crystal & symmetry & system & functional & remark & ¹⁷O principal hyperfine coupling constant (smallest in magnitude) [MHz] & intermediate-magnitude principal value of the ¹⁷O hyperfine tensor [MHz] & ¹⁷O principal hyperfine coupling constant (largest in magnitude) [MHz] & core spin-polarisation contribution to A$_{iso}$(¹⁷O) [MHz] \\
\hline
hafnium oxide & Pca2$_1$ & Ti$_{\mathrm{Hf}}$–Y$_{\mathrm{Hf}}$ center, charge 0, spin 1/2, about C1 symmetry, nucleus: O with 3 Hf at 2.05 to 2.15 Å, 2.71 Å from the atom with the most spin & HSE06 & a lower, rearranged state exists; the electron may be partly the host's own & 0.13 & 0.34 & -17.5 & 4.85 \\